DFT results

Q: What does HSE06+D3 give for monoclinic Mo₂SSe₂Te (Pm) (+1% isotropic strain within the (001) plane)?
A: The minimum optical phonon frequency ω_min at the Γ point (imaginary modes negative) is 106.6 cm⁻¹.

Q: What does TM give for trigonal potassium lithium cadmium oxide KLiCdO₂ (P3m1)?
A: The volume per atom is 14 Å³ per atom.

Task: estimate the DFT (LDA) result for trigonal calcium lutetium sulfide Ca₂LuS₃ (P3̄m1).
Answer: volume per atom 20 Å³ per atom

Task: estimate the DFT-PBEsol result for hexagonal scandium aluminum oxide ScAl₃O₆ (P6̄m2).
Answer: volume per atom 10 Å³ per atom

Q: What does CAM-B3LYP give for monoclinic Na₄H₂O₂BrCl (Pm) (-3% [010] uniaxial strain)?
A: The minimum optical phonon frequency ω_min at the Γ point (imaginary modes negative) is 69.45 cm⁻¹.

Q: What does HSE12s give for monoclinic In-Sn-Pb compound In₈SnPb (C2/m) (-1.6% isotropic strain within the (010) plane)?
A: The electronic DOS in a window of about ±0.2 eV centered on the Fermi energy is 0.406 states/eV per atom and the mean in-plane normal stress in the tension-positive convention is -0.869 GPa.

Task: estimate the r²SCAN+SOC result for HfTa2W3 (Cmm2).
Answer: volume per atom 17 Å³ per atom

Task: estimate the DFT (LDA) result for tetragonal In₄NPSb₂ (I4̄).
Answer: largest normal-mode wavenumber at the simulation cell's Brillouin-zone center 485.7 cm⁻¹

Task: estimate the r²SCAN+SOC result for ZrMo3CN3 (P3m1).
Answer: formation enthalpy -0.6 eV/atom

Q: What does DFT-PBEsol give for orthorhombic Lu-Cu-Ga compound LuCu₄Ga (Cmmm)?
A: The volume per atom is 14 Å³ per atom.

Task: estimate the r²SCAN+D3(BJ) result for monoclinic hafnium titanium telluride HfTiTe₄ (P2/m) (3 GPa).
Answer: volume per atom 27 Å³ per atom

Task: estimate the DFT-PBEsol result for TaNb2C3 (P4/nmm).
Answer: bulk elastic modulus 328 GPa

Q: What does rev-vdW-DF2 give for 1T-NbTe₂ (-1.5% [11̄00] uniaxial strain)?
A: The minimum optical phonon frequency ω_min at the Γ point (imaginary modes negative) is 106.2 cm⁻¹.

Task: estimate the DFT-PBEsol result for orthorhombic Sb₂O₅ (Fdd2) ((001) in-plane biaxial strain of +2%, no out-of-plane cell relaxation) (remark: doubtful).
Answer: static dielectric constant ε0 10
When Sb2O5 (phase not stated) is measured, the static permittivity is 20 (anodic passive film on the metal).

Q: What does DFT-PBEsol give for rhombohedral Sr-Ca-Pt-Zn compound SrCaPt₃Zn (R3m) (20 GPa)?
A: The calculated bandgap energy is 0.0 eV.

Q: What does PBEsol+U give for orthorhombic Be₂Cd₂SeTe₃ (Amm2)?
A: The volume per atom is 26 Å³ per atom.

Q: What does DFT-HSE06 give for tetragonal Pd-Ag-Al compound Pd₂AgAl (P4/mmm)?
A: The electronic DOS in a window of about ±0.2 eV centered on the Fermi energy is 0.239 states/eV per atom, the mean magnitude of the group velocity on the Fermi surface is 10.29 10⁵ m/s, the Voigt–Reuss–Hill shear modulus is 49.10 GPa, the VRH Young's modulus is 131.3 GPa, the second-order elastic constant C11 is 193.9 GPa and the second-order elastic constant C12 is 98.08 GPa.

Task: estimate the HSE12s result for monoclinic GaAlB₂P₄ (Pm).
Answer: calculated minimum vertical band gap 1.343 eV

Q: What does DFT-PBEsol give for trigonal Hf₃ZrCN₃ (P3m1)?
A: The second-order elastic constant C33 is 568.6 GPa, the second-order elastic constant C44 is 127.1 GPa, the Poisson's ratio νH in the Hill approximation is 0.242, the longitudinal wave velocity of the polycrystalline aggregate is 6.318 km/s, the vt (polycrystal) is 3.684 km/s and the Debye characteristic temperature from elastic data is 535.3 K.

Q: What does BEEF-vdW give for tetragonal Pt-Au-Zn compound Pt₂AuZn₃ (P4/mmm) (3 GPa)?
A: The volume per atom is 15 Å³ per atom.

Q: What does BEEF-vdW give for Zr2TiSnS6Se2 (Cm)?
A: The volume per atom is 25 Å³ per atom.

Task: estimate the AK13 result for monoclinic magnesium cadmium tin oxide MgCdSn₂O₆ (Pm).
Answer: calculated bandgap energy 2.7 eV

Task: estimate the DFT-HSE06 result for monoclinic Ca₃La₃Al₂GaSi₃ (C2).
Answer: volume per atom 27 Å³ per atom

Q: What does DFT-PBEsol give for monoclinic calcium hafnium vanadium antimonide Ca₂HfVSb₄ (P2/m) (lattice parameters set to Ca₂HfZrSb₄ values)?
A: The minimum optical phonon frequency ω_min at the Γ point (imaginary modes negative) is 46.14 cm⁻¹.